{"compound": "trigonal LaZrSbO₆", "space_group": "No. 149", "method": "PBE0", "theoretical minimum vertical gap between the valence and conduction bands [eV]": 5.90, "theoretical band gap with SOC [eV]": 5.89, "theoretical density [g cm⁻³]": 5.72, "E_hull (compound itself excluded from the hull) [meV/atom]": 43}
{"compound": "monoclinic BaBi₂O₄", "space_group": "No. 12", "method": "r²SCAN+rVV10", "lattice thermal conductivity along the most conductive direction at 300 K (BTE, r2SCAN) [W/m-K]": 5.06}
{"compound": "tetragonal Ca₃Al₂O₆", "space_group": "No. 139", "method": "DD-RSH-CAM", "theoretical difference between the lowest direct and fundamental band gaps (E_dir − Eg) in DD-RSH-CAM [eV]": 0.31}
{"compound": "tetragonal Ir₄Cu", "space_group": "No. 87", "method": "r2SCAN meta-GGA", "ΔEf [eV per atom]": 0.1}
{"compound": "CdBeO2", "space_group": "I-42d", "system": "(102) surface", "method": "r2SCAN meta-GGA", "surface energy [J/m^2]": 1.1}
{"compound": "Mg2RuSn", "space_group": "F-43m", "method": "r2SCAN meta-GGA", "magnetic moment per atom [μB per atom]": 0.0}
{"compound": "(101̄1)-oriented hexagonal Zr₅Sb₃O surface", "space_group": "No. 193", "method": "r2SCAN meta-GGA", "surface energy [J/m^2]": 1.1}
{"compound": "orthorhombic Ba2SiO4", "space_group": "Pnma", "method": "r²SCANh", "ΔEf [eV per atom]": -3.3, "experimental value": "formation enthalpy = -2287.8 kJ/mol, or -3.3874 eV/atom (298 K)"}
{"compound": "LaRh3Sb2", "space_group": "Pnma", "method": "r2SCAN meta-GGA", "rigidity modulus [GPa]": 25, "modulus of elasticity in tension [GPa]": 70}
{"compound": "(101̄2)-oriented trigonal RaSr₂O₃ surface", "space_group": "No. 164", "method": "r2SCAN meta-GGA", "surface energy [J/m^2]": 0.5}
{"compound": "cubic AcGaO₃", "space_group": "No. 221", "system": "gap: HSE06, wavelength: 365, thickness: 500", "method": "r²SCAN with independent particles and HSE06's gap", "polarization anisotropy of the absorption onset [eV]": 0.00, "optical absorption coefficient α at 365 nm [per μm]": 0.00, "maximum theoretical power conversion efficiency (PCE) of a solar absorber layer 500 nm thick [%]": 0.0, "electronic contribution to the relative permittivity at the independent-particle level": 4.15, "Vd": 49.7}
{"compound": "ScZrN", "space_group": "P-6m2", "method": "r2SCAN meta-GGA", "mean imaginary relative permittivity ε″ due to interband transitions in the 800–2500 nm range": 33.5, "mean absorption cross section per unit volume of a small sphere in water at wavelengths from 700 to 1350 nm [μm² per μm³]": 6.4, "mean absorption cross section per unit volume of a small sphere in water at wavelengths from 400 to 700 nm [μm² per μm³]": 18.6}
{"compound": "Ba2Hg3Tl3", "space_group": "P-6m2", "method": "r2SCAN meta-GGA", "V/N [Å3/atom]": 32}
{"compound": "Dy2(CN2)3", "space_group": "C2/m", "method": "rev-vdW-DF2", "remark": "4f moments left out", "magnetic moment per atom [μB per atom]": 0.0}
{"compound": "tetragonal Ba₂CuScO₄", "space_group": "No. 123", "system": "temperature: 300, carriers: holes, doping: 19", "method": "r²SCAN+U", "hole mobility μh at 300 K along the second-highest-mobility axis (AMSET) [cm²/(V s)]": 6, "ratio of POP to total scattering rate for holes in the pristine crystal at T = 300 K [%]": 99, "hole POP scattering rate at 300 K (undoped crystal) [per ps]": 137.1, "hole drift mobility μ computed using AMSET at a carrier density of 10¹⁹ cm⁻³ and 300 K [cm²/(V s)]": 6, "electrical conductivity σ computed with AMSET for 10¹⁹ cm⁻³ hole doping at 300 K [S/cm]": 9, "(S²σ)_max for hole doping along the highest-PF axis (AMSET, T = 300 K) [μW/(cm K²)]": 7.5}
{"compound": "orthorhombic AgGaTeS", "space_group": "No. 24", "method": "r2SCAN meta-GGA", "theoretical density [g cm⁻³]": 5.44, "E_hull (compound itself excluded from the hull) [meV/atom]": 36, "cohesive energy Ec [eV per atom]": 3.18}
{"compound": "α-MnMoO₄", "system": "temperature: 300", "method": "Boltzmann equation in PET-OMat, on a structure that the potential relaxed and DFT didn't", "MLIP-predicted mean relative line width of the phonon modes at 300 K from the Peierls-Boltzmann equation [%]": 8.16}
{"compound": "orthorhombic Cu₂CdIn₂Se₅", "space_group": "No. 20", "method": "r2SCAN meta-GGA", "theoretical density [g cm⁻³]": 5.65, "E_hull (compound itself excluded from the hull) [meV/atom]": 5, "cohesive energy Ec [eV per atom]": 3.22}
{"compound": "(310)-oriented tetragonal HfZr₄N₅ surface", "space_group": "No. 87", "method": "r2SCAN meta-GGA", "surface energy [J/m^2]": 1.6}
{"compound": "cubic Zr₂TcCo", "space_group": "No. 225", "method": "r²SCAN, quasi-harmonic to first order", "r2SCAN-calculated average linear thermal expansivity at T = 300 K [10⁻⁶/K]": 7.22, "r2SCAN average linear TEC in the range 300–1000 K [10⁻⁶/K]": 7.6, "average Grüneisen parameter at 300 K (r2SCAN)": 1.46, "isochoric temperature derivative of pressure at 300 K from r2SCAN [MPa/K]": 3.37}
{"compound": "monoclinic Ge₂MoO₅", "space_group": "No. 14", "method": "r²SCAN+rVV10", "ΔEf [eV per atom]": -1.7}
{"compound": "orthorhombic Ce₂FeO₅", "space_group": "No. 62", "method": "r2SCAN meta-GGA", "maximum atomic magnetic moment μ_max [μ_B]": 3.64, "magnetic polarization J [T]": 0.00, "energy of the lowest non-ferromagnetic order relative to the ferromagnetic state [meV per magnetic atom]": -105}
{"compound": "SnGeSe2", "space_group": "Pmc21", "method": "vdW-DF-cx", "ΔEf [eV per atom]": -0.3}
{"compound": "(312̄)-oriented monoclinic ZnNi₄O₅ surface", "space_group": "No. 12", "method": "r2SCAN meta-GGA", "VBM depth below vacuum [eV]": 4.8}